When the palladium arsenide Pd2As [Cmc2_1] is calculated with PBE, the D(E) averaged from about 0.4 eV below to about 0.4 eV above E_F is 0.383 states/eV per atom.